Simulation summary

Task: estimate the r2SCAN result for hcp-Ru STGB (11-23)[1-100] with Zr solute (ground-state solute position, one solute per 0.83 nm² of boundary).
Answer: closest Zr-Ru separation at the solute atom 2.72 angstrom, QTAIM charge of the Zr solute 1.63 e and site volume of the Zr solute from Voronoi tessellation 16.4 Å^3